Task: estimate the r2SCAN+rVV10 result for the band of the symmetric C-H stretch of CH3 bonded to N (3 modes per cell) at the reacting site after the step Si-H* + Hf(NEtMe)4 → Si-Hf(NEtMe)3* + HNEtMe on Si(100)-(2×1) with the dangling bond of each dimer atom saturated by H (1.2 nm² cell) (remark: the product may have lower forms).
Answer: average bond length for the stretching mode 1.101 Å and interatomic force constant along the bond axis, from the Cartesian Hessian 27.6 eV/Å²

Q: What does rev-vdW-DF2 give for the band of the N-H stretch of NH bonded to Hf and Si (one mode per cell) at the reacting site after the step N-H* + HfCl4 → N-HfCl3* + HCl on SiO₂(101) (α-cristobalite, 4.9 NH₂/nm²) (1.6 nm² cell) (remark: one of several forms of this termination; the product may have lower forms)?
A: The average bond length for the stretching mode is 1.035 Å.